Cu₂HgSnSeS₃ [Cm, #8] | r2SCAN+rVV10 | net spin moment: 0.0 μB/atom